monoclinic Ag<sub>2</sub>PbRuBr<sub>8</sub> [P2/m] | r2SCAN+rVV10 | density of states at the Fermi level 0.30 per eV per atom
monoclinic Hf<sub>2</sub>Pd<sub>5</sub>Pt<sub>5</sub> [C2/m] | DFT (r2SCAN) | density of states at the Fermi level 0.61 per eV per atom
monoclinic Sc<sub>5</sub>NpN<sub>6</sub> [C2/m] | DFT (r2SCAN) | density of states at the Fermi level 0.18 per eV per atom
orthorhombic Ca<sub>2</sub>Cu<sub>9</sub>Zn<sub>3</sub> [C222] | DFT (r2SCAN) | density of states at the Fermi level 0.36 per eV per atom
orthorhombic La<sub>4</sub>RuIr [Cmmm] | DFT (r2SCAN) | density of states at the Fermi level 0.65 per eV per atom
Ba2PdAg3 [Fmmm] | DFT (r2SCAN) | density of states at the Fermi level 0.38 per eV per atom
La4BiSbN [Cmcm] | r2SCAN+rVV10 | density of states at the Fermi level 0.46 per eV per atom
orthorhombic MgNi<sub>6</sub>Ga<sub>5</sub> [Cmmm] | DFT (r2SCAN) | density of states at the Fermi level 0.43 per eV per atom
cubic La<sub>12</sub>Fe<sub>6</sub>Sb [Im-3] | DFT (r2SCAN) | density of states at the Fermi level 0.97 per eV per atom
rhombohedral Na<sub>4</sub>Ce<sub>3</sub>MnSe<sub>8</sub> [R-3m] | r2SCAN+rVV10 | density of states at the Fermi level 0.88 per eV per atom
orthorhombic Ba<sub>3</sub>ZnSi<sub>3</sub> [Imm2] | DFT (r2SCAN) | density of states at the Fermi level 0.21 per eV per atom
orthorhombic CaRh<sub>3</sub>Sn<sub>6</sub> [Cmcm] | DFT (r2SCAN) | density of states at the Fermi level 0.33 per eV per atom
NaIn2PaTe4 [P2/m] | r2SCAN+rVV10 | density of states at the Fermi level 0.43 per eV per atom
hexagonal Mg<sub>3</sub>AuAl<sub>3</sub>Si<sub>2</sub> [P-62m] | DFT (r2SCAN) | density of states at the Fermi level 0.21 per eV per atom
orthorhombic Y<sub>6</sub>MgZn<sub>5</sub> [Immm] | DFT (r2SCAN) | density of states at the Fermi level 0.87 per eV per atom
Pt8Zn2Ge [C2/m] | DFT (r2SCAN) | density of states at the Fermi level 0.57 per eV per atom